| formula | space group | theory | self-consistent anisotropy constant K in PBE [MJ/m³] | self-consistent anisotropy energy per magnetic atom in PBE [meV] |
|---|---|---|---|---|
| chromic chloride | P6₃/mcm | PBE with spin-orbit coupling, self-consistent | -0.15 | -0.093 |
| K₂AuCrF₆ | P3̄m1 | PBE with spin-orbit coupling, self-consistent | 0.19 | 0.210 |